DFT results

Formula  Space group  Theory  Bulk modulus [GPa]
FeInTh2PO5  P4/nmm  r2SCAN  133
Fe6Al9Ge  P4mm  PBEsol  165
NaAsSe2  Pc  r2SCAN+rVV10  21
TiTaFe4Sn2  P4/mmm  r2SCAN  145
P2SeS4  C2  r2SCAN  11
NaCuO2  C2/m  r2SCAN+U  73
MoBe4C3  P63/mmc  r2SCAN  251
K3BiCd2O6  C2/m  r2SCAN+rVV10  89